Simulation summary

PBEsol on HSE06 geometries predicts that Os on Zr's site in monoclinic ZrO2 (P21/c) (charge -1, spin 1/2, about C1 symmetry) has a summed spin population Σρ(O) of 0.21 electrons, a summed spin population Σρ(Os) of 0.77 electrons and a summed spin population Σρ(Zr) of 0.02 electrons.

DD-PBE0 on HSE06 geometries predicts that the (S_O–Zr_Si) defect complex in alpha-quartz SiO2 (+1 charge state, S = 1/2, symmetry close to C1) has a summed spin population Σρ(O) of 0.11 electrons, a summed spin population Σρ(S) of 0.89 electrons, a summed spin population Σρ(Si) of 0.01 electrons and a summed spin population Σρ(Zr) of -0.01 electrons.

r2SCAN on HSE06 geometries predicts that Ru_Ti in rutile TiO2 (+3 charge state, S = 1/2, symmetry close to Cs) has a summed spin population Σρ(O) of 0.24 electrons, a summed spin population Σρ(Ru) of 0.70 electrons and a summed spin population Σρ(Ti) of 0.06 electrons.

HSE06 gives Ru on Ti's site in tetragonal SrTiO3 (I4/mcm) (charge +1, spin 3/2, about C1 symmetry) (remark: some of the distortion may be the host's own) a summed spin population Σρ(O) of 0.95 electrons, a summed spin population Σρ(Ru) of 2.02 electrons, a summed spin population Σρ(Sr) of 0.01 electrons and a summed spin population Σρ(Ti) of 0.01 electrons.